DFT results

1. CoMnTe2 in P-4m2, No. 115, 2D sheet, 2 ML: PBEsol+DMFT maximum long-time d-shell magnetic moment in the paramagnetic phase 3.206 μB, maximum short-time (τ = 0) d-shell moment 3.457 μB
2. CuAs3O8 in C2/m: HSE theoretical largest spacing between adjacent energy levels near the Fermi level 0.976 eV, theoretical highest occupied to lowest unoccupied eigenvalue gap 0.976 eV
3. Al4IrCaSi2 in P4/mmm, No. 123, substitutional Pb on the Si site (Pb(Si)), substitution level 1/8: r²SCAN ΔE_sub 1.2 eV
4. In3Cu2Y3 in P31m, No. 157, neutral Cu-on-In antisite (Cu(In)), vs. pure elements, 24 atoms/cell: r²SCAN formation energy 1.1 eV